compound	case	theory	remark	thermodynamically stable charge state for all Fermi levels in the gap of amorphous In₃GaZn₂O₈ [e]
missing O atom near the interface of amorphous Al₂O₃ with amorphous In₃GaZn₂O₈	3.2 Å into the amorphous Al2O3 from interface 1, at a site bonded to 3 Al	HSE06	one site in one model; shallow levels aren't counted; a lower structure may be missing	2